{"compound": "GdMnGe2O7", "space_group": "Cmme", "system": "neutral Gd-on-Mn antisite, 44-atom cell, from the pure elements", "method": "PBEsol", "defect formation enthalpy ΔHf [eV]": -3.86}
{"compound": "tetragonal FePt12In3", "space_group": "P4/mmm", "system": "neutral In-on-Pt antisite (In(Pt)) (site 5 of 5), 32-atom cell, from the pure elements", "method": "r2SCAN", "defect formation enthalpy ΔHf [eV]": -0.64}
{"compound": "trigonal CsCaSbCl6", "space_group": "P312", "system": "neutral Cl-site vacancy (V(Cl)), 27-atom cell, from the pure elements", "method": "MS-B86bl", "remark": "doubtful: it includes the strain energy of another functional's geometry", "defect formation enthalpy ΔHf [eV]": 2.59}
{"compound": "rhombohedral Ge2STe", "space_group": "R3m", "system": "neutral Ge interstitial (Ge(i)), 28-atom cell, from the pure elements", "method": "vdW-DF-cx", "remark": "doubtful: it includes the strain energy of another functional's geometry", "defect formation enthalpy ΔHf [eV]": 2.37}
{"compound": "rhombohedral YAlO3", "space_group": "R-3c", "system": "neutral Al-on-Y antisite (Al(Y)), 40-atom cell, from the pure elements", "method": "PBEsol", "defect formation enthalpy ΔHf [eV]": 3.31}
{"compound": "orthorhombic TaNb2W4Mo", "space_group": "Pmmm", "system": "neutral Mo-on-Ta antisite (Mo(Ta)), 32-atom cell, from the pure elements", "method": "mBEEF", "remark": "doubtful: it includes the strain energy of another functional's geometry", "defect formation enthalpy ΔHf [eV]": 0.06}
{"compound": "TiWMoAl", "space_group": "F-43m", "system": "neutral Al vacancy, 32-atom cell, from the pure elements", "method": "PBEsol", "defect formation enthalpy ΔHf [eV]": 1.84}
{"compound": "monoclinic Y6Ge3Se2Te", "space_group": "C2/m", "system": "neutral Ge-site vacancy (V(Ge)) (site 1 of 2), 36-atom cell, from the pure elements", "method": "LDA", "remark": "doubtful: it includes the strain energy of another functional's geometry", "defect formation enthalpy ΔHf [eV]": 2.46}